Calculated properties

[DFT (PBEsol)] stannite-type ZnAg2GeS4: volume per atom = 20.9 Å^3/atom
[rVV10] GaAlO2Cl2 (Pmm2), at the lattice parameters of AlInO2Cl2 (remark: without LO-TO splitting): highest Γ-point phonon frequency = 628 cm^-1